Calculated properties

When the (100) surface of TaW2Mo8 (C2/m) (11.2 Å film) is calculated with DFT-r2SCAN, the work function is 3.9 eV.
When a Ca2MgAg3(10-10) slab (P-3m1, trigonal) (8.7 Å film) is calculated with DFT-HSE06, the work function is 3.2 eV.
We ran DFT-r2SCAN on a Ti4Pd(001) slab (I4/mmm, tetragonal) (8.5 Å film) and found that its work function is 3.4 eV.
When the (010) surface of Ti3Nb (Amm2) (4.7 Å film) is calculated with DFT-r2SCAN, the work function is 3.4 eV.
When a ScPd7As2(100) slab (I4/mmm, tetragonal) (8.0 Å film) is calculated with HISS, the work function is 4.5 eV.
We ran DFT-r2SCAN on a MnAuAg(110) slab (I4mm, tetragonal) (11.8 Å film) and found that its work function is 4.4 eV.
We ran PBEsol+SOC on a Fe5AlSi4(101) slab (P4/mmm, tetragonal) (5.4 Å film) and found that its work function is 4.5 eV.
When the (110) surface of CrMn2C (Cmcm) (10.1 Å film) is calculated with DFT-r2SCAN (remark: doubtful), the work function is 3.9 eV.
We ran DFT-r2SCAN on the (100) surface of BaPtSi3 (I4mm) (4.4 Å film) and found that its work function is 3.4 eV.
When a CaPt2In(10-10) slab (P63/mmc, hexagonal) (7.9 Å film) is calculated with r²SCAN+SOC, the work function is 3.6 eV.
We ran DFT-r2SCAN on a (110) slab of TiTaMn (about 11 Å thick, with Fe for the outermost Mn) and found that its work function is 4.3 eV.
When a SrNiIn4(110) slab (Cmcm, orthorhombic) (4.3 Å film) is calculated with r²SCAN+rVV10, the work function is 3.7 eV.
We ran DFT-r2SCAN on a (111) slab of Cu3Sn (about 9 Å thick, with In for the outermost Sn) (remark: doubtful) and found that its work function is 4.5 eV.
We ran vdW-DF3-opt1 on a BaPt3(10-10) slab (R-3m, rhombohedral) (7.9 Å film) and found that its work function is 4.2 eV.
We ran DFT-r2SCAN on a PtPd3P(110) slab (C2/m, monoclinic) (10.6 Å film) and found that its work function is 4.7 eV.
When a MgMo2Si2(100) slab (P4/mbm, tetragonal) (9.9 Å film) is calculated with DFT-PBEsol, the work function is 4.4 eV.